Calculated properties

At the r2SCAN+rVV10 level, Hf2RbSe4 (C2/m, No. 12) shows an E_form of -1.56 eV/atom.
At the r²SCAN level, RuYGe2 (P2_1/m, No. 11) shows a Drude plasma frequency of 3.52 eV, a Fermi velocity vF (rms) of 5.26 ×10⁵ m/s, a figure of merit ρ0λ of 22.5 ×10⁻¹⁶ Ω m², a lowest plasma frequency ωp of 2.36 eV, a maximum plasma frequency of 4.11 eV and a ρ × λ (best axis) of 17.5 ×10⁻¹⁶ Ω m².
According to r2SCAN+rVV10, TlRb3I4 (I4/mmm, No. 139) has a 4p orbital population per Rb atom (occupied states) of 6.0, a normalized first moment of the occupied Rb 4p projected density of states about the VBM of -9.95 eV, a 6s orbital population per Tl atom (occupied states) of 2.0, a normalized first moment of the occupied Tl 6s projected density of states about the VBM of -3.95 eV, a 6p orbital population per Tl atom (occupied states) of 0.9 and a 5p orbital population per I atom (occupied states) of 5.6.
According to r²SCAN, AlMnNd3S7 (P6_3, No. 173) has a modulus of the aluminum nuclear quadrupole coupling e²Qq/h of 1.15 MHz and a highest nuclear quadrupole resonance frequency of aluminum of 0.344 MHz.
According to r²SCAN, Fe12Tb2P7 (Pm, No. 6) has a N(EF) of 0.47 per eV per atom.
At the r2SCAN+U level, SrCo(PO4)2 (R-3) shows a me* of 18.00 mₑ.
At the HSE level, YMoN2 (Pnma) shows a calculated band-gap energy of 0.00 eV.
At the r²SCAN level, Ir3BaSi7 (R-3c, No. 167) shows a worst-axis ρ0λ of 50.7 ×10⁻¹⁶ Ω m².
According to r²SCAN, Zn6RuNiSr2 (R-3m, No. 166) has an E_form of -0.23 eV/atom.
According to r²SCAN, Rh3Ba2Ge (R-3m, No. 166) has an ε1 at 633 nm of -1.4 and an ε″(633 nm) of 21.
According to r²SCAN, AuLaO2 (R-3m, No. 166) has a bulk modulus B of 106 GPa.
At the r²SCAN level, V2YLaO8 (I-4m2, No. 119) shows an elastic modulus c11 of 220 GPa, an elastic modulus c12 of 42.2 GPa, an elastic modulus c13 of 81.7 GPa, an elastic modulus c33 of 303 GPa, an elastic modulus c44 of 41.9 GPa and an elastic modulus c66 of 10.6 GPa.
At the r2SCAN+rVV10 level, Y2NBr3 (C2/m) shows a 4d orbital population per Y atom (occupied states) of 1.6, a normalized first moment of the occupied Y 4d projected density of states about the VBM of -2.30 eV, a 2p orbital population per N atom (occupied states) of 4.1, a normalized first moment of the occupied N 2p projected density of states about the VBM of -0.99 eV, a 4p orbital population per Br atom (occupied states) of 5.4 and a normalized first moment of the occupied Br 4p projected density of states about the VBM of -2.58 eV.
At the r2SCAN+rVV10 level, AlInLi2Te4 (I-4, No. 82) shows a 5s orbital population per In atom (occupied states) of 1.1, a normalized first moment of the occupied In 5s projected density of states about the VBM of -5.54 eV, a 5p orbital population per In atom (occupied states) of 1.7, a 3p orbital population per Al atom (occupied states) of 1.8, a 5s orbital population per Te atom (occupied states) of 1.7 and a normalized first moment of the occupied Te 5s projected density of states about the VBM of -10.33 eV.
According to r²SCAN, GaRh2La2 (Cmce, No. 64) has an interband contribution to ε2 at 0.5 eV of 61, an interband contribution to ε2 at 0.75 eV of 38, an interband contribution to ε2 at 1 eV of 26, an interband contribution to ε2 at 1.25 eV of 26, an interband contribution to ε2 at 1.5 eV of 25 and an interband contribution to ε2 at 2 eV of 20.
At the r2SCAN+rVV10 level, ZrGaKBr6 (P-31c, No. 163) shows an average Bader charge of K of 0.86 e, an average Bader charge of Ga of 0.72 e, an average Bader charge of Zr of 2.26 e and an average Bader charge of Br of -0.64 e.